Simulation summary

| crystal | symmetry | case | method | remark | result |
|---|---|---|---|---|---|
| COOH adsorbed on the Mo(110) surface precovered with 1.7 × 10^14 C6H6/cm² | - | A = 1.75 nm² | rev-vdW-DF2 | - | net charge of the adsorbed species by Bader analysis -0.99 e; ΔΦ (after minus before adsorption) 0.11 eV; highest-frequency harmonic mode of the adsorbate 3540 cm⁻¹ |
| α-cristobalite SiO2(101) with 4.9 single Si-OH groups per nm² | - | reaction O-H* + VCp2 → O-V(C5H5)* + CpH (first ligand exchange), surface supercell of 1.63 nm² | r2SCAN+rVV10 | not checked against measurements | E_ads of the unreacted molecule (negative = bound) -0.74 eV; reaction energy ΔE, separated reactants → separated products, at the most favorable site found 0.48 eV |
| non-crystalline In-Ga oxide of metal composition In:Ga = 1:2 | - | In atom (bonded to 6 O; 3.91 Å from the defect) at an O vacancy holding two H (charge +2; as one H on metal and a hydroxyl; the missing O was bonded to 2 In and 1 Ga; nearest metals Ga at 1.9 Å, In at 2.7 Å, Ga at 3.0 Å, Ga at 3.2 Å and In at 3.4 Å) | LAK on r2SCAN geometries | such values missed their lab check, which had only other elements; a learned potential made the glass | quadrupole coupling constant C_Q of ¹¹⁵In -187 MHz |
| α-Al2O3 | - | complex formed by a F-for-O substitution and a N-for-O substitution, +1 charge state, S = 1/2, symmetry close to C1 | DD-PBE0 on HSE06 geometries | - | spin population summed over all Al atoms 0.03 electrons; spin population summed over all F atoms 0.00 electrons; spin population summed over all N atoms 0.83 electrons; spin population summed over all O atoms 0.14 electrons |
| pristine (-111) facet of m-ZrO2 | - | C atom (bonded to 2 C and F, and to Zr of the surface) of intact adsorbed hexafluorobutadiene, surface concentration Γ = 0.75 nm⁻² | HSE06 ΔSCF on r2SCAN+rVV10 geometries | its lab check passed, but had no case like this; at best metastable, as a reacted form is lower | EB(C 1s) (adsorbate-free surface E_vac = 0, calibrated to one experimental line) 291.24 eV |
| HfO2(-111) (monoclinic, fluorinated, F coverage 18.3 nm⁻²) | - | surface Hf atom (bonded to 4 F and 4 O; 2.3 Å below the adsorbate-free surface's top heavy atom; one of 4 alike) beside intact adsorbed NMe3, surface concentration Γ = 0.76 nm⁻² | r2SCAN ΔSCF on r2SCAN+rVV10 geometries | its lab check passed, but had no case like this; the surface is metastable, as it has a lower form; a bond of the surface opens; less sure for a transition metal in a compound | ΔBE(Hf 4f7/2) vs. the substrate peak 1.00 eV; Hf 4f7/2 initial-state shift vs. the substrate line 0.66 eV; relaxation contribution to the Hf 4f7/2 chemical shift with respect to the substrate peak 0.34 eV |
| adsorbate-free Pd (111) facet | - | N atom (in H3N2; bonded to H and N, and to Pd of the surface) of the adsorbed product of the step N2H4 → NHNH2* + H* (N2H4 dissociates at a bond to H), surface concentration Γ = 0.95 nm⁻² | r2SCAN on r2SCAN+rVV10 geometries | the product may have lower forms | Bader charge on N in the ground state -0.56 e; N Bader charge (core-hole state, incl. hole charge) -0.78 e; screening electrons gained by the adsorbate with the core hole (Bader count, which overstates charge transfer) 0.79 |
| reaction Ir(hfac)(CO)2* → Ir(hfac)(CO)* + CO* on Ir(211) precovered with 7.7 CO per nm² | - | 1.82 nm² cell, hfac: hexafluoroacetylacetonate | r2SCAN+rVV10//rev-vdW-DF2 | the same calculation in rev-vdW-DF2 missed its lab check on clean surfaces' barriers; it may split as it lands | Ea from the adsorbed reactant 0.17 eV |
| Pt(111) (clean surface) | - | ordered monolayer of the carboxylic acid C7HF5O2 (R-COOH → RCOO* + ½ H2, R = pentafluorophenyl), 4.28 molecules per square nanometre, with 2 in the computational cell | rev-vdW-DF2 | this kind of calculation missed its lab check; such tilts were far too large | avg. tail tilt vs. surface normal 2 deg |
| single Co atom adsorbed on the Cl-passivated Si(100)-2×1 surface with one Cl per dimer atom | - | - | transition-state theory on PBEsol with r2SCAN+rVV10's prefactor | the same calculation in r2SCAN+rVV10 missed its lab check on barriers; it lies within the top layers, so is no ordinary adatom; the saddle lies beneath the surface; functionals disagree on its spin | k_hop per path along the easiest direction (T = 25 °C) 8.2e-11 s⁻¹; k_hop per path along the easiest direction (T = 100 °C) 3e-06 s⁻¹; k_hop per path along the easiest direction (T = 250 °C) 0.49 s⁻¹; k_hop per path along the easiest direction (T = 400 °C) 380 s⁻¹ |
| Ru | P63/mmc, No. 194 | substitutional-interstitial Mo-O pair (Mo on the Ru site), 96-site cell, d_pair = 3.12 Å, 2 host neighbors in common, CN(O–Ru) = 4 | PBEsol on rescaled r2SCAN geometries | not checked against measurements | pair binding energy (positive when binding is favorable) -0.023 eV |
| gaseous PH2(NHMe) | - | name: (methylamino)phosphine | G0W0@ωB97X-D3(BJ)//ωB97X-D3(BJ) | not checked against measurements | binding energy of occupied level 8, counted from the highest, with levels of like energy grouped 20.1 eV; binding energy of occupied level 9, counted from the highest, with levels of like energy grouped 22.5 eV; binding energy of occupied level 10, counted from the highest, with levels of like energy grouped 28.0 eV |
| interstitial H near the SiO2/Si0.5Ge0.5(001) interface, with Si0.5Ge0.5 strained to match Si | - | depth of 1.8 Å in amorphous SiO2 from interface 1, 1 Si neighbor(s) in charge state +1, 1 Si neighbor(s) in charge state -1 | HSE06 | one site in one model; this method missed its lab check | isotropic part of the 73Ge hyperfine tensor at the atom with the largest spin, charge state 0 -114.0 MHz |
| tetragonal SrTiO3 | I4/mcm, No. 140 | complex formed by an Al-for-Ti substitution and a F-for-O substitution, charge +1, spin 1/2, on the O site with 4 Sr and 2 Ti at a mean 2.49 Å, about C1 symmetry, nucleus: F with 1 Al at 2.00 Å, 1 Ti at 2.20 Å and 2 Sr at 2.64 to 2.72 Å, part of the defect, 2.64 Å from the atom with the most spin | DD-PBE0 on HSE06 geometries | some of the distortion may be the host's own | ¹⁹F isotropic hyperfine interaction A_iso -15.5 MHz; axial component b of the fluorine-19 hyperfine interaction (A∥ = a_iso + 2b) 1.06 MHz; ∫(ρ↑ − ρ↓) dV over the atom's Voronoi cell -0.003 electrons |
| attack of HF in water that breaks the Si-Si bond of SiF3-Si(SiH3)2GeH3 (a model cluster for SiGe) | - | with 3 extra explicit water molecules and 1 M etchant, via an associative route | LC-ωPBE-D3(BJ)/SMD//B3LYP-D4 | this method missed its lab check; the change with temperature is unreliable; B3LYP-D4 and ωB97M-V disagree, so the saddle may be misplaced | base-10 logarithm of the per-bond Eyring rate in s⁻¹ at 80 °C and an etchant concentration of 1 mol L⁻¹ -4.7 |
| zinc-blende AlAs | - | F at an interstitial site, q = -1 | HSE06 | - | separation between the fluorine atom and each of its 2 nearest aluminum atoms 1.97 Å; k_stretch(F–Al) for the 2 nearest Al atoms 1.0 eV/Å²; F–Al distance (3rd to 4th nearest Al atoms) 2.62 Å; k_stretch(F–Al) for the 3rd–4th nearest Al -1.0 eV/Å²; dNN(F–As) 2.78 Å; F–As stretching force constant for the nearest As atom 3.2 eV/Å² |
| vacant oxygen site near the boundary between (11-20)-oriented ZnO and its amorphous Al2O3 overlayer | - | 1.7 Å into the amorphous Al2O3 from interface 1, total charge 0, reaction: the O vacancy + H2 → 2 H on its cations | r²SCAN | one path at one site in one model; the products have a lower arrangement; not checked against measurements | energy of the final state with respect to the neutral site plus free H2 -0.22 eV |
| wurtzite AlN | P63mc | C on N's site next to Ca on Al's site, charge +1, spin 1/2, about Cs symmetry, nucleus: Al with 3 N at 1.87 Å and 1 C at 1.97 Å, 3.3 Å from the atom with the most spin | PBEsol on HSE06 geometries | this charge is never the stable one | e²qQ/h of ²⁷Al 3.37 MHz; ∫(ρ↑ − ρ↓) dV over the atom's Voronoi cell 0.001 electrons |
| non-crystalline In-Ga oxide of metal composition In:Ga = 1:5 | - | O atom (bonded to 3 Ga at 1.85 to 1.93 Å), defect-free, melt-quenched sample 4 | r²SCAN | such values missed their lab check; a learned potential made the glass | nuclear quadrupole coupling constant C_Q of ¹⁷O 6.88 MHz; ηQ 0.22 |
| bare β-Ga2O3(010) | - | ordered monolayer of the phosphonic acid C10H6F17O3P (R-PO(OH)2 → RPO3H* + H*, R = 1H,1H,2H,2H-perfluorodecyl, H* on a surface anion), 1.46 molecules per nm², 1 per cell | optB88-vdW on rev-vdW-DF2 geometries | this kind of calculation missed its lab check; such changes were mostly too negative; protons moved, so the layer isn't quite the equation's product | vacuum level shift ΔE_vac on coating, excluding band bending -0.33 eV |
| the second intermediate in the aqueous cleavage of the Si-N bond of SiF3-NHSiF3 (a cluster model of silicon nitride) by water | - | 3 further explicit waters, in pure water, associative path; at this point: adduct | ωB97M-V/SMD//B3LYP-D4 | - | WBI(Si–N_leaving) 0.70; IAO charge on the central Si atom 1.99 e; leaving N atom charge (IAO) -1.22 e; Wiberg bond index of the newly formed Si–O bond 0.67 |
| W(110), with half a layer of O in threefold hollows (2×1) | - | band of the symmetric W-N stretch of N bonded to two C and two W (mixed with the torsion of CH3 bonded to N; one mode per cell) at the reacting site after the step SiMe3(NMe2) → SiMe3* + NMe2*, 1.1 nm² cell | PBEsol | the product may have lower forms | average length of the stretching bonds 2.205 Å |
| reaction Ni(tmeda)(C2H5)Cl* + H* → Ni(tmeda)Cl* + C2H6* on Al-terminated Ni2Al3(10-11) | - | tmeda: tetramethylethylenediamine | optB88-vdW//rev-vdW-DF2 | this method puts whole depositions too far uphill; a bond is so stretched that an adsorbate may be little more than its pieces; a pose with a barely broken bond is lower | reaction energy at infinite separation of the adsorbed species -1.19 eV |
| rock-salt ZnO with 12.5% Y substitution and 6.25% compensating cation vacancies (both per cation site) | - | no applied stress, one SQS realization with cell contents Zn39Y6O48 | r²SCAN | the same calculation in r2SCAN+rVV10 missed its lab check | E − Ewz 86.9 meV per formula unit |